Calculated properties

* MgSc2GeO6 (R3): DSH calculated band gap 7.41 eV
* rhombohedral BaZrN₂ (R3̄m, rhombohedral), +0.8% (101̄0) biaxial strain: r2SCAN volume 16.1 Å³ per atom
* trigonal Nb₃Ta₂Mo₄ (P3̄m1, trigonal): PBEsol lowest optical phonon at the zone centre (negative if imaginary) 108.2 cm⁻¹
* monoclinic InAl₃N₄ (Pm, monoclinic), +2% (001) biaxial strain: MACE-MPA-0+D3(BJ) (machine-learned potential) volume 11.9 Å³ per atom
* monoclinic NbMo₂Te₆ (C2/m, monoclinic): rVV10 volume 27.4 Å³ per atom
* K2NiF4-type calcium orthogermanate (I4/mmm, tetragonal), +1% [110] uniaxial strain: TPSS energy relative to the unstrained cell 0.636 meV/atom, uniaxial stress, positive in tension 2.001 GPa
* FePt2Pd6 (C2/m), +4.5% shear strain between [001] and [010]: vdW-DF2 net magnetic moment 0.54 μB per atom
* tetragonal TiTa₂Fe₃ (P4/mmm, tetragonal): LDA lowest optical phonon at the zone centre (negative if imaginary) 76.76 cm⁻¹